Calculated properties

rhombohedral Sr₅Te₂S₃ in R-3m, No. 166 was studied in r2SCAN+rVV10, where its calculated Eg equals 1.92 eV.
Al2V4O9 in P321 was studied in r2SCAN, where its calculated Eg equals 0.00 eV.
Within r2SCAN, tetragonal Li₂Ba₄Si₄O₁₂Te in I-42m, No. 121 is found to have a calculated Eg of 3.46 eV.
Within HSE06, Hg2Cd2TeSe3 in P-4m2 is found to have a calculated Eg of 0.58 eV.